Computed values

At the DFT-r2SCAN level, a Ga atom (bonded to 5 O; to 4 O without the defect; 2.44 Å from the defect) at interstitial H (charge -1; as a hydroxyl; nearest metals Zn at 2.4 Å, Ga at 2.4 Å, Zn at 2.7 Å, In at 3.1 Å and In at 3.3 Å) in amorphous InGaZnO4 (remark: such values missed their lab check; a learned potential made the glass; metals trap two of the electrons, and in HSE06 such forms are almost never as stable as charge +1; includes a lasting rearrangement of the glass) shows a ⁷¹Ga QCC (C_Q) of -22.7 MHz and an electric-field-gradient (EFG) asymmetry η of 0.43.